Computed values

YRhGa₄Al (#123)
functional: r2SCAN
C11: 185 GPa
C12: 33.3 GPa
C13: 65.7 GPa
C33: 185 GPa
C44: 60.3 GPa
C66: 41.6 GPa

ordered Ba₀.₅Sr₁.₅Pt (#12)
functional: r2SCAN+rVV10
C46: 2.5 GPa

ZnCo₂SbO₆ (#1)
functional: r2SCAN+U
C11: 291 GPa
C12: 149 GPa
C13: 107 GPa
C22: 293 GPa
C23: 106 GPa
C33: 237 GPa

Co₂TeO₃ (#15)
functional: r2SCAN+U
C44: 5.2 GPa
C55: 33.2 GPa
C66: 53.3 GPa
C15: -10.4 GPa
C25: -10.5 GPa
C35: -24.5 GPa